tetragonal MoAl<sub>2</sub>O<sub>6</sub> (P4<sub>2</sub>/mnm) by r2SCAN meta-GGA -> per-axis rms displacement of Al atoms from equilibrium at 298 K 0.063 Å, per-axis rms displacement of Mo atoms from equilibrium at 298 K 0.054 Å, per-axis rms displacement of O atoms from equilibrium at 298 K 0.065 Å
omeiite (OsAs2) (Pnnm), at 300 K by r2SCAN meta-GGA -> frequency ω at which the normalized cumulative κ<sub>L</sub> of 100 nm grains reaches 50% 122 1/cm, frequency ω at which the normalized cumulative κ<sub>L</sub> of 100 nm grains reaches 90% 219 1/cm
tetragonal InIr<sub>2</sub>Ta<sub>2</sub>Sb (I-42d) by r2SCAN meta-GGA -> per-axis rms displacement of Ta atoms from equilibrium at 298 K 0.056 Å, per-axis rms displacement of Ir atoms from equilibrium at 298 K 0.057 Å, per-axis rms displacement of In atoms from equilibrium at 298 K 0.064 Å, per-axis rms displacement of Sb atoms from equilibrium at 298 K 0.060 Å
tetragonal AlGaCu<sub>2</sub>S<sub>4</sub> (I-4), conduction-band electrons by r²SCAN + spin-orbit coupling -> thermoelectric power (TEP) at 600 K with doping of 1e+18 per cubic centimetre -398 uV/K, thermoelectric power (TEP) at 600 K with doping of 1e+19 per cubic centimetre -210 uV/K, thermoelectric power (TEP) at 600 K with doping of 1e+20 per cubic centimetre -82 uV/K
P-copper(I) tetrathiomolybdate by r2SCAN meta-GGA -> n<sub>o</sub> 2.687, refractive index n<sub>c</sub> (E ∥ c) 2.170
Ni3P2Se8 (P-3m1) by r²SCAN+rVV10 -> centroid of the Ni-projected phonon DOS 197 1/cm, centroid of the P-projected phonon DOS 361 1/cm, centroid of the Se-projected phonon DOS 147 1/cm
angelellite (Fe4O3(AsO4)2) (P-1) by HSE06 hybrid DFT -> electronic dielectric constant 4.46, refractive index 2.11, double refraction 0.162, sub-bandgap reflectance 0.128, α<sub>e</sub> 24.4 Å³ per formula unit [experimental value: refractive index = 2.2 (angelellite, at 589 nm)]
D022 Pd<sub>3</sub>Nb by r2SCAN meta-GGA -> pressure coefficient of the highest-frequency mode 2.1 cm-1/GPa, Grüneisen parameter γ<sub>i</sub> of the highest-wavenumber mode 2.18, minimum phonon Gruneisen parameter with a low-frequency cutoff of 50 cm-1 2.18, B 217 GPa
PdPtS2 (Pmmm) by r2SCAN meta-GGA -> shortest Pt–S bond length 2.32 Å, shortest Pd–S bond length 2.34 Å
cubic BiAgSrBa (F-43m) by r²SCAN+rVV10 and r²SCAN -> effective e<sub>33</sub> along the optimum direction 0.05 C m⁻², longitudinal piezoelectric d constant maximised over direction 1.6 pC/N, max. shear d coefficient 2.7 pC/N, unsigned hydrostatic piezo coefficient d<sub>h</sub> 0.0 pC/N, maximum longitudinal g coefficient 4.1 mV m/N, largest squared thickness coupling factor 0.0 %
orthorhombic HfAg<sub>2</sub>BaS<sub>4</sub> (I222) by r²SCAN and r²SCAN+rVV10 (remark: signs depend on the cell's orientation) -> Pockels tensor component r<sub>52</sub> (electronic part) -1.05 pm/V, Pockels tensor component r<sub>41</sub> (electronic part) -1.07 pm/V, Pockels tensor component r<sub>63</sub> (electronic part) -0.99 pm/V
tetragonal BiSr<sub>2</sub>Ba<sub>2</sub>SbO (I4mm) by r2SCAN meta-GGA -> powder SHG coefficient 4.41 pm/V, max. d<sub>SHG</sub> (all polarizations parallel) 10.0 pm/V, Miller δ 0.013 pm/V
hexagonal Ga<sub>2</sub>Yb (P6<sub>3</sub>/mmc) by r2SCAN meta-GGA -> per-axis rms displacement of Yb atoms from equilibrium at 0 K 0.035 Å, per-axis rms displacement of Ga atoms from equilibrium at 0 K 0.044 Å
tetragonal silicon ditelluride (I-42d) by r²SCAN+rVV10 and r²SCAN (remark: signs depend on the cell's orientation) -> piezoelectric strain constant d14 -1.0 pC/N, piezoelectric strain constant d36 10.9 pC/N
Zn2VO4 (Imma), at 300 K by r²SCAN+U -> third-order force as a percentage of the second-order force for classical thermal displacements 17, percentage contribution of four-phonon processes to the scattering of heat-carrying phonons 8, percentage contribution of tunneling to thermal conductivity 10
Ca2InVO6 (P21/c), electrons by HSE06 + spin-orbit coupling -> thermoelectric power (TEP) at room temperature with doping of 1e+18 per cubic centimetre -585 uV/K, thermoelectric power (TEP) at room temperature with doping of 1e+19 per cubic centimetre -389 uV/K, thermoelectric power (TEP) at room temperature with doping of 1e+20 per cubic centimetre -214 uV/K, thermoelectric power (TEP) at room temperature with doping of 1e+21 per cubic centimetre -113 uV/K